Computed values

We ran DFT (r2SCAN) on Ge1 Sc3 Se2 (C2/m) and found that its net spin moment is 0.00 Bohr magnetons per atom. We ran DFT (r2SCAN) on a Ga3 O7 V1(11-20) slab (R3m) and found that its surface energy γ is 1.56 J/m2. We ran r²SCAN+U with independent particles and HSE06's gap, at long wavelengths on Mo1 O3 Y1 (Pnma) (gap: HSE06, wavelength: 589, thickness: 500) and found that its long-wavelength refractive index (IPA) is 2.26 and its IPA birefringence Δn(0) in the static limit is 0.084. We ran DFT (r2SCAN) on Ba2 Fe2 Ge2 N1 (C2/m) and found that its largest site-resolved magnetic moment is 2.41 μB, its saturation magnetization is 0.00 T, its absolute value of the spin polarization at E_F is 0.00 % and its energy change from FM to the most stable non-FM ordering is -293 meV per magnetic atom. We ran r²SCAN+rVV10 on an As1 Ir2 O6(001) slab (C2/m) and found that its surface energy γ is 0.39 J/m2. We ran DFT (r2SCAN) on Al1 La3 (Pm-3m) and found that its G-modulus is 19 GPa and its modulus of elasticity is 50 GPa. We ran r²SCAN+rVV10 on perovskite KMgF3 (Pm-3m) and found that its density ρ is 3.21 g/cc, its formation energy with respect to competing phases is -27 meV per atom and its cohesion energy is 4.70 eV per atom. Experiment gives KMgF3 (Pm-3m) a density of 3.15 g/cm³ (perovskite). When a Ga31 Ho1 O48(01-1) slab (P1) is calculated with DFT (r2SCAN), the surface energy γ is 1.47 J/m2. We ran r²SCAN+U ΔSCF, scaled to measurement on ordered Ba0.5Ca0.5Cl2 (P2/c) and found that its estimated position of the lowest-energy 4f–5d absorption of trivalent cerium is 3.72 eV. When Fe1 Nd1 Ru1 (Imma) is calculated with r²SCAN+rVV10, the density ρ is 9.32 g/cc, the formation energy with respect to competing phases is 43 meV per atom and the DOS(E_F) is 0.71 per eV per atom. We ran DFT (r2SCAN) on TbNbO4 (C2/c) (remark: 4f moments left out) and found that its net spin moment is 0.00 Bohr magnetons per atom. When monoclinic SrBiO3 is calculated with r²SCAN for the defects, against the other code's G0W0 band edges, the p-type pinning energy E_pin(p) − E_VBM(G₀W₀) is 0.45 eV and the n-type doping limit below the G0W0 CBM is 0.41 eV. We ran DFT (r2SCAN) on Al2 Ge4 Ru3 (Cmcm) and found that its net spin moment is 0.00 Bohr magnetons per atom. When ordered K0.25Na0.75Li3SiO4 (I4/m) is calculated with DFT (r2SCAN), the density ρ is 2.55 g/cc, the formation energy with respect to competing phases is -5 meV per atom and the cohesion energy is 4.93 eV per atom. When Si1 Ti3 (P42/n) is calculated with DFT (r2SCAN), the elongation of the equilibrium crystal habit is 1, the ECS flatness is 1, the proportion of the equilibrium particle surface occupied by the dominant facet type is 24 %, the mean surface energy of the equilibrium morphology is 2.076 J/m2, the formation energy of a 5 nm nanoparticle is -0.264 eV per atom and the sphericity of the equilibrium crystal shape is 0.97. We ran RPBE on the (11-26) surface of Zr4O (R-3) and found that its DFT (RPBE) adsorption energy for H* is -1.151 eV. We ran PET-MAD corrected by r²SCAN, by classical dynamics on Hf1 N4 Ti2 (Cmcm) (temperature: 1600) and found that its mean linear thermal expansion coefficient from 300 to 1600 K by molecular dynamics with a DFT-corrected potential is 10.8 ppm/K. We ran hybrid DFT (HSE06) on Ho2 O2 S1 (P-3m1) (remark: 4f levels left out) and found that its computed energy gap is 4.12 eV. We ran DD-r²SCANH with spin-orbit coupling on Be1 Hg1 Te2 (I-42d) and found that its computed energy gap is 1.68 eV. When an As3 Ga1 Na6(110) slab (P21/c) is calculated with r²SCAN+rVV10, the surface energy γ is 0.48 J/m2. When In1 La1 O4 Sr1 (Pmc21) is calculated with DFT (r2SCAN), the formation energy from the elements is -2.81 eV per atom. When B1 CdSe is calculated with DFT (r2SCAN), the density ρ is 6.92 g/cc, the formation energy with respect to competing phases is 104 meV per atom and the cohesion energy is 2.46 eV per atom. Experimentally, CdSe (P63mc) has a density of 5.74 g/cm³ (300 K) and a cohesive energy of 484 kJ/mol, or 2.51 eV per atom (heats of formation). When the (021) surface of Pb4Sn11MoTe16 (I4/mmm) is calculated with r²SCAN+rVV10, the surface energy γ is 0.38 J/m2. When Br3 Gd1 I3 K3 (R3) is calculated with r²SCAN+U, at the ground state's structure, the estimated depth of the Ce³⁺ 5d level below the conduction band edge is 0.84 eV. We ran DFT (r2SCAN) on a Pd1 Se2(111) slab (C2/c) and found that its surface energy γ is 0.69 J/m2. When the (010) surface of Cu2MgSiSe4 (Pmn21) is calculated with the study of adsorption in HSE06+D4 (starting from r²SCAN's structures), the energy of adsorption of oxygen from D4-corrected HSE06 is 0.92 eV, the energy of adsorption of sulfur from D4-corrected HSE06 is 0.86 eV and the E_ads(O) − E_ads(S) (HSE06+D4) is 0.055 eV. When 2H-InAs is calculated with r²SCAN+rVV10, the formation energy from the elements is -0.35 eV per atom. When InAs (F-43m) is measured, the formation enthalpy is -58.6 kJ/mol, or -0.304 eV/atom (298 K). When a Ba2 Cu1 Zn1(0001) slab (P63/mmc) is calculated with DFT (r2SCAN) (remark: on (0001), next to Ba), the kinetic barrier to dissociation of surface-bound NH3 with the r2SCAN meta-GGA is 1.02 eV, the r2SCAN activation energy for NH3 dissociation from the gas phase is 0.53 eV and the DFT-r2SCAN transition-state energy for bond cleavage in NH3 is 0.529 eV. When ThCr2Si2-type YIr2Si2 is calculated with DFT (r2SCAN), the density ρ is 10.73 g/cc, the formation energy with respect to competing phases is -95 meV per atom, the cohesion energy is 6.72 eV per atom and the DOS(E_F) is 0.35 per eV per atom. We ran r²SCAN+rVV10 on Al1 Ge1 Te3 (R-3) and found that its bulk modulus B_0 is 29 GPa. When an Ag1 Al1 In4 Se8(010) slab (P2) is calculated with r²SCAN+rVV10 (remark: may be polar), the surface energy γ is 0.43 J/m2. We ran r²SCAN+rVV10 on the H interstitial in Bi3 La1 Ti1 (Pbcm) and found that its binding energy of a single interstitial H atom is -0.21 eV, its change in cell volume induced by one extra hydrogen atom is 3.8 Å³ and its change in the cell's net magnetic moment due to a single hydrogen interstitial is 0.00 μB.